r²SCAN gives W at the Σ3 (112)[1-10] symmetric tilt grain boundary in fcc Ir (substituting for Ir 0.5 Å from the boundary plane, one solute atom per 0.72 nm²) (remark: this method missed its lab check) an impurity segregation energy with respect to the substitutional position in bulk Ir (negative = attractive) of 0.35 eV.